Simulation summary

Al<sub>2</sub>Ga<sub>2</sub>Mn<sub>3</sub>, (100) film, ca. 8 Å thick, in the ordered crystal's own setting, outermost Al sites occupied by Tl by DFT-HSE06 (remark: doubtful) => work function 4.3 eV